SiGe (P-6m2, No. 187), (0001) face, 19.4 Å film, hydrogen-capped; DFT-r2SCAN; surface energy relative to the bulk and H2 molecules 0.288 J/m²